First-principles data

Formula & System & Method & Remark & Result \\
\hline
Ge(100)-(2×1) slab fully H-capped at the dimers, one H per dimer atom & etch step (*Ge)2GeF2 + F(g) → (*Ge)GeF3 + *Ge• (F• breaking the Ge-Ge back bond; once the site has reacted with 1 HF), surface unit cell of 1.28 nm² & r2SCAN+rVV10 & its electronic state is in doubt; the saddle covers only part of the step; the saddle may be that of another motion & zero-point energy (ZPE) contribution to the barrier height, relative to the path's starting point -0.01 eV; difference in zero-point vibrational energy between the transition state and the separated reactants 0.03 eV \\
Si$_{0.5}$Ge$_{0.5}$(100)(2×1) with one Cl per dimer atom & etch step Cl(g) → Cl (on the site's own Ge), with none of the surface's bonds parted, though Ge-Ge is stretched to 3.0 Å (the first reaction of Cl• near the Ge-Si dimer bond of (*Ge)2(*SiCl)GeCl), one Ge whose initial neighbour distances are Cl 2.16, Ge 2.44, Ge 2.45, Si 2.47 Å, in a 1.22 nm² cell & r2SCAN+rVV10 & its electronic state is in doubt; one random arrangement of the alloy; the etchant has already bound at the start; the saddle may be that of another motion & zero-point energy (ZPE) contribution to the barrier height, relative to the path's starting point -0.02 eV \\
hydroxylated (0001) surface of α-Al$_2$O$_3$ with a bridging OH density of 15.3 nm⁻² & reaction O-H* + Ni(iPr-amd)2 → O-Ni(iPr-amd)* + HiPr-amd (first ligand exchange; iPr-amd = N,N'-diisopropylacetamidinato), surface cell area 1.37 nm² & r2SCAN+rVV10 & crowded by its periodic images & zero-point energy correction to the activation energy from the adsorbed state -0.13 eV; change in the transition-state energy on including ZPE, versus separated reactants -0.11 eV \\
fluorinated wurtzite ZnO(10-10), with 11.9 F per nm² & ligand transfer F* + CH3OH → OCH3* + HF, which hands OCH3 to a top Zn atom (originally bonded to 4 F and 1 O), 1.34 nm² cell & r2SCAN+rVV10 & the surface is metastable, as it has a lower form & zero-point correction to the activation barrier from the adsorbed state -0.08 eV; difference in zero-point vibrational energy between the transition state and the separated reactants 0.00 eV; ZPE correction to the adsorption energy before reaction 0.08 eV; zero-point correction to ΔE$_r$, non-interacting reactants to non-interacting products -0.06 eV \\
α-cristobalite SiO$_2$(101) with a single-silanol density of 4.9 nm⁻² & reaction O-AlMe(OH)* + H2O → O-Al(OH)2* + CH4 (co-reactant's ligand exchange; following O-H* + AlMe3 → O-AlMe2* + CH4 and then O-AlMe2* + H2O → O-AlMe(OH)* + CH4; the grafted Al is bonded to one O and one OH of the surface), 1.63 nm² surface cell & r2SCAN+rVV10 & - & zero-point energy correction to the activation barrier from the adsorbed state -0.15 eV; vibrational zero-point contribution to the saddle-point energy relative to the reactants at infinite separation -0.02 eV; reaction zero-point energy change ΔZPE (infinitely separated reactants to infinitely separated products) 0.04 eV \\
RuO$_2$(110) surface without adsorbates & reaction H2O → OH* + H* (dissociative adsorption), surface cell area 1.18 nm² & r2SCAN+rVV10 & r2SCAN+rVV10's magnetism here may be an artefact & zero-point energy correction to the activation energy from the adsorbed state -0.12 eV; change in the transition-state energy on including ZPE, versus separated reactants 0.01 eV; ZPE correction to the adsorption energy of the unreacted adsorbed state 0.13 eV; ZPE contribution to the overall reaction energy, from the separated reactants to the product 0.10 eV \\
Si(111) with one F on each top Si atom & etch step (*Si)SiF3 + Cl(g) → *Si• + SiClF3(g) (Cl• breaking the last Si-Si back bond; once the site has reacted with 2 F2), surface unit cell of 1.15 nm² & r2SCAN+rVV10 & an adsorbed atom starts beneath the surface & zero-point correction to the activation barrier from the adsorbed state -0.01 eV \\
GaN(0001), with OH on three in four of the top Ga atoms and H2O on the rest & reaction O-H* + Ti(NMe2)4 → O-Ti(NMe2)3* + HNMe2 (first ligand exchange), 1.05 nm² cell & r2SCAN+rVV10 & other bonds change too; the polar slab has an unscreened field; the saddle covers only a later part of the step; the saddle may be that of another motion & zero-point-energy correction to the energy barrier from the initial state of the path -0.02 eV; change in the transition-state energy on including ZPE, versus separated reactants 0.03 eV \\
(0001) surface of InN, hydrogen-terminated away from the reaction site & reaction OH* + H* → O* + H2(g) (elimination from an adsorbed fragment; the group's H leaves with the other site's H) at two neighbouring top atoms (In-OH and In-H), three-quarters of the surface atoms H-terminated, A = 1.30 nm² per cell & r2SCAN+rVV10 & the surface rearranged as it relaxed & ΔE$_{ZPE}$ of activation -0.09 eV; zero-point energy correction to the reaction energy to the separated products -0.18 eV \\
bare (-111) surface of monoclinic HfO$_2$ & reaction MgCp2 → Mg(C5H5)* + C5H5* (dissociative adsorption), 1.31 nm² surface cell & r2SCAN+rVV10 & - & zero-point energy correction to the activation barrier from the adsorbed state -0.02 eV; vibrational zero-point contribution to the saddle-point energy relative to the reactants at infinite separation -0.01 eV; ZPE correction to the pre-reaction adsorption energy 0.01 eV; ΔZPE_rxn (separated reactants → product) -0.01 eV \\
β-Si$_3$N$_4$(0001) surface with 6.0 NH$_2$ and 6.0 NH groups per nm² & etch step (*N)SiF3 + HF(g) → *NH + SiF4(g) (HF breaking the last Si-N back bond; once the site has reacted with 2 HF; the site also has a dative bond), surface unit cell of 1.50 nm² & r2SCAN+rVV10 & other bonds change too; the reference surface relaxed to a lower form; the saddle covers only a later part of the step & zero-point correction to the activation barrier from the adsorbed state 0.07 eV; difference in zero-point vibrational energy between the transition state and the separated reactants 0.09 eV \\
clean InAs(001)-β2(2×4) & reaction SiH4(g) → SiH3* + H* (dissociative adsorption) at the two atoms of one dimer (bare As and bare As), the dimer is a top one, 2.96 nm² cell & r2SCAN+rVV10 & - & zero-point energy correction to the activation energy from the adsorbed state -0.08 eV; change in the transition-state energy on including ZPE, versus separated reactants -0.05 eV; ZPE correction to the adsorption energy of the unreacted adsorbed state 0.03 eV; ZPE contribution to the overall reaction energy, from the separated reactants to the product 0.03 eV \\
zb-ZnS(110) with 1 ML H$_2$S (one per top Zn), a third of the H$_2$S dissociated to SH + H & etch step *Zn + *SH + HCl(g) → *Zn-Cl + H2S(g) (HCl turning SH into H2S), surface unit cell of 1.22 nm² & r2SCAN+rVV10 & the reference surface relaxed to a lower form & zero-point correction to the activation barrier from the adsorbed state 0.01 eV; difference in zero-point vibrational energy between the transition state and the separated reactants 0.05 eV; ZPE correction to the adsorption energy before reaction 0.04 eV; zero-point correction to ΔE$_r$, non-interacting reactants to non-interacting products 0.00 eV \\
hydroxylated MgO (111) surface carrying 13.1 bridging OH per square nanometre & reaction O-H* + TiCl4 → O-TiCl3* + HCl (first ligand exchange), surface cell area 0.91 nm² & r2SCAN+rVV10 & the saddle may be that of another motion & zero-point contribution to the activation energy from an intermediate 0.01 eV; change in the transition-state energy on including ZPE, versus separated reactants 0.00 eV \\
bare Cu(111) & reaction Et* + H* → C2H6 (ligand's removal by adsorbed hydrogen; following C2H6 → Et* + H*), 0.88 nm² cell & r2SCAN+rVV10 & - & ΔE$_{ZPE}$ of activation -0.01 eV; zero-point energy correction to the reaction energy to the separated products 0.15 eV \\
Rh(111) surface, no adsorbates or surface termination groups & reaction CCTBA → CO* + C11H10Co2O5* (dissociative adsorption), surface cell area 0.99 nm² & r2SCAN+rVV10 & r2SCAN+rVV10's magnetism here may be an artefact & zero-point energy correction to the activation energy from the adsorbed state -0.02 eV; change in the transition-state energy on including ZPE, versus separated reactants -0.08 eV; ZPE correction to the adsorption energy of the unreacted adsorbed state -0.06 eV \\
H-covered 4H-SiC(0001) with one adatom bound to each topmost Si & etch step (*C)3Si• + SF6(g) → (*C)3SiF + SF5(g) (the dangling bond taking F from SF6), 0.98 nm² supercell & r2SCAN+rVV10 & on the hexagonally stacked one of this polytype's two terraces & ZPE correction to the activation energy from the adsorbed state -0.08 eV; transition-state ZPVE relative to that of the separated reactants -0.08 eV; zero-point energy correction to the adsorption energy prior to reaction 0 eV; ZPVE term in ΔE$_r$ (sep. reactants → sep. products) -0.06 eV \\
bare (110) surface of rutile GeO$_2$ & etch step *GeF + HF(g) → *GeF-F + H (on 1 O) (HF splitting its H-F bond; once the site has reacted with 1 HF), 1.07 nm² supercell & r2SCAN+rVV10 & other bonds change too; sensitive to the slab's thickness & ZPE correction to the activation energy from the adsorbed state -0.04 eV; transition-state ZPVE relative to that of the separated reactants 0.05 eV; ZPE(product) − ZPE(separated reactants) 0.10 eV \\
otherwise clean (110)-oriented GaAs surface & reaction Cl* + H* → HCl(g) (recombinative desorption) at two bonded surface atoms (Ga-Cl and As-H), surface cell area 1.35 nm² & r2SCAN+rVV10 & - & ΔE$_{ZPE}$ of activation -0.10 eV; zero-point energy correction to the reaction energy to the separated products -0.05 eV \\
hydroxylated β-Ga2O3(010), with 5.8 terminal OH and 5.8 bridging OH per nm² & reaction O-H* + ZnCl2 → O-ZnCl* + HCl (first ligand exchange), 1.37 nm² cell & r2SCAN+rVV10 & the saddle covers only a later part of the step & zero-point energy correction to the activation energy from the adsorbed state -0.14 eV \\
m-ZrO$_2$(001), clean surface & etch step CH2F2(g) → CH2F (on 1 O and 1 Zr) + F (on 2 Zr), with the surface's Zr-O parted (CH2F2 breaking its C-F bond), surface unit cell of 1.07 nm² & r2SCAN+rVV10 & the surface is metastable, as it has a lower form & zero-point correction to the activation barrier from the adsorbed state -0.08 eV; difference in zero-point vibrational energy between the transition state and the separated reactants -0.04 eV; ZPE correction to the adsorption energy before reaction 0.04 eV; ZPE(product) − ZPE(separated reactants) 0.05 eV \\
W(110) bearing 0.9 terrace Cl per nm² & etch step *WO + *Cl → WOCl(g) (the W is an adatom, and takes Cl from the terrace), surface unit cell of 1.13 nm² & r2SCAN+rVV10 & the saddle may be that of another motion & ZPE correction to E$_a$ -0.01 eV \\
Al(111) surface, no adsorbates or surface termination groups & reaction Co(C5H5)(CO)* → Co(C5H5)* + CO* (further dissociation; following CoCp(CO)2 → Co(C5H5)(CO)* + CO*; the grafted Co is bonded to three Al of the surface), surface cell area 1.10 nm² & r2SCAN+rVV10 & - & ΔE$_{ZPE}$ of activation -0.03 eV; ZPE(final state) − ZPE(initial state) -0.03 eV \\